Computed values

formula	space group	system	theory	out-of-plane strain normal to (001) [%]
Zr4CAs4	I4/mmm	-1.2% biaxial strain in the (001) plane	GGA-PBEsol	1.823
HfTiVN3	I4mm, #107	+1.2% (001) biaxial strain	r²SCAN	-0.597